DFT results

Within r2SCAN+rVV10, LaPd3(110)/Sr2GeSe4(100), lattice match 2 (remark: this method failed a lab check: work of separation) is found to have a work of interfacial separation of 1.43 J/m².

YbPd(110)/cubic CdS(110) was studied in r2SCAN+rVV10 (remark: this method failed a lab check: work of separation), where its work of interfacial separation equals 1.57 J/m².

KBr(001) with a Cu(111) overlayer was studied in r2SCAN+rVV10 (remark: this method failed a lab check: a work of adhesion's change between two substrates), where its work of separation (WoS) equals 0.440 J/m², its Wad (capped at 2γ_metal) equals 0.438 J/m² and its contact angle equals 140 deg.

Within r2SCAN+rVV10, I4/mmm WSi2(001) on Pmc21 AlGaN2(010) [wurtzite (10-10)] (remark: this method failed a lab check: work of separation) is found to have a work of interfacial separation of 3.11 J/m².

TmTl(111)/Cu(111) was studied in r2SCAN+rVV10, where its work of interfacial separation equals 2.32 J/m², its closest atomic contact across the interface equals 2.62 Å and its contact potential difference (CPD) equals -0.699 eV.

Within r2SCAN+rVV10, K-ended KMgF3(001) with a Cr(110) overlayer (remark: this method failed a lab check: a work of adhesion's change between two substrates) is found to have a work of separation (WoS) of 0.370 J/m², a Wad (capped at 2γ_metal) of 0.373 J/m² and a contact angle of 152 deg.

Pa-3 PtP2(110) on P31c Ge3N4(10-10) was studied in r2SCAN+rVV10, where its work of interfacial separation equals 2.20 J/m², its closest atomic contact across the interface equals 1.70 Å and its potential step due to the interface dipole equals -0.0599 eV.

Within r2SCAN+rVV10, BaSrTi2O6(100) [perovskite (110)]/CdTe(110) is found to have a work of interfacial separation of 0.576 J/m², a closest atomic contact across the interface of 2.23 Å and a potential step due to the interface dipole of -0.755 eV.

CuBr(110)/Si(110), lattice match 3 was studied in r2SCAN+rVV10, where its work of interfacial separation equals 1.24 J/m², its closest atomic contact across the interface equals 2.22 Å and its potential step due to the interface dipole equals -0.406 eV.

PrH2(111)/PrSF(001) was studied in r2SCAN+rVV10 (remark: this method failed a lab check: work of separation), where its work of interfacial separation equals 1.10 J/m².

AcH2(111)/Cs2ZrCl6(111) was studied in r2SCAN+rVV10 (remark: this method failed a lab check: work of separation), where its work of interfacial separation equals 0.509 J/m².

Within r2SCAN+rVV10, C2/m SrBi2O4(100) on P42/mnm TiO2(110) is found to have a work of interfacial separation of 0.639 J/m², a closest atomic contact across the interface of 1.75 Å and a potential step due to the interface dipole of -2.16 eV.

I4/mcm W5Si3(110) on Ibam Ba2ZnBi2(010) was studied in r2SCAN+rVV10 (remark: this method failed a lab check: work of separation), where its work of interfacial separation equals 1.40 J/m².

Within r2SCAN+rVV10, ThCl4(101)/Mg2Sn(110) is found to have a work of interfacial separation of 0.446 J/m², a closest atomic contact across the interface of 2.57 Å and a potential step due to the interface dipole of -0.125 eV.

Within r2SCAN+rVV10, RbCaF3(110)/Cu2GeSe3(010) is found to have a work of interfacial separation of 0.694 J/m², a closest atomic contact across the interface of 1.86 Å and a potential step due to the interface dipole of -1.57 eV.

Within r2SCAN+rVV10, TiN(001) with a RuAl(110) overlayer is found to have a work of separation (WoS) of 2.92 J/m², a Wad (capped at 2γ_metal) of 2.92 J/m², a contact angle of 85.4 deg and an interfacial separation of 2.02 Å.